Simulation summary

Within DFT (PBEsol), Se substituting for I in a sheet of Sb2S2BrI (16.7% Se) is found to have a net spin magnetic moment per cell of 1 Bohr magnetons and a maximum site-projected spin moment of 0.215 Bohr magnetons.
AlGaInSb₃(11-20) (P3m1, #156) (4.4 Å thick film) was studied in DFT (PBEsol), where its electron affinity χ equals 3.82 eV.
Within DFT (PBEsol), ordered In₀.₅Ga₀.₅Sb(010) (Cm, #8) (8.5 Å thick film) is found to have a work function of 4.41 eV.
Within HSE06@PBE, GaS (Pnnm, #58) is found to have a computed band gap of 2.97 eV. Experimentally, GaS (P63/mmc) has a band gap of 2.5 eV.
Ni₃Pd₃FeV (P-4m2, #115) was studied in DFT (PBEsol), where its near-Fermi-level density of states (DOS, window half-width ≈ 0.4 eV) equals 0.993 states/eV per atom, its spin polarization near EF equals -14.83 % and its maximum site-projected spin moment equals 3.075 Bohr magnetons.
Within SevenNet-l3i5 (machine-learned potential), a neutral Ta vacancy in TaMoS4 (P-6m2) (24-atom cell, from the pure elements) (remark: doubtful: it includes the strain energy of another functional's geometry) is found to have a defect formation energy of 4.92 eV.
Within r2SCAN meta-GGA, Cd₃STe₂ (P31m, #157) is found to have a formation energy of -0.61 eV per atom.
Within PET-OMat-S (machine-learned potential), PbCs₂GeIBr₅ (I4mm, #107) (remark: doubtful: the cell and its end members may not have kept one structure) is found to have a ΔH_mix relative to Cs₂PbGeI₆ (Fm-3m) and Cs₂PbGeBr₆ (Fm-3m) of 3.236 meV atom⁻¹.
Within DFT (PBE), Zr2CN (R-3m) is found to have a near-Fermi-level density of states (DOS, window half-width ≈ 0.4 eV) of 0.255 states/eV per atom.
Lu_Y in BiYO₄ (I4₁/amd, #141) (on 1 of 4 sublattice sites) was studied in DFT (PBE), where its computed largest eigenvalue gap in the neighborhood of the Fermi level equals 2.085 eV and its computed energy separation between the highest filled and lowest empty states equals 0.741 eV.
Within HSE06@PBE, the (010) surface of GeSi2N4 (P21/m) (4.4 Å film) is found to have an electron affinity χ of 4.86 eV.
Within DFT (PBE), chalcopyrite GaAgS₂(110) (8.2 Å thick film) is found to have a mean nearest-neighbour (NN) spacing of 2.319 Å, an extent of the slab's atomic coordinates along the surface normal of 7.153 Å and a shortest nearest-neighbor distance of 2.188 Å.
C49-TiSi₂(100) (5.3 Å thick film) was studied in DFT (PBEsol), where its near-Fermi-level density of states (DOS, window half-width ≈ 0.2 eV) equals 0.846 states/eV per atom.
Within SCAN, wurtzite AlSb(10-10) (P6₃mc, #186) (11.3 Å thick film) (remark: doubtful: it includes the strain energy of another functional's geometry) is found to have a surface formation energy of 0.60 J/m2.
A neutral Ti vacancy in PbTiO3 (P4mm) (30-atom cell) was studied in DFT-LDA, where its mean radial shift ⟨Δr⟩ of the defect's first neighbours (negative if inward) equals 0.250 Å and its largest host-atom relaxation distance equals 1.196 Å.
Within PBE+D3(BJ)-ATM, wurtzite AlAs (P63mc) is found to have a computed lowest direct bandgap of 1.800 eV. Experiment gives AlAs (F-43m) a smallest direct gap of 3.13 eV.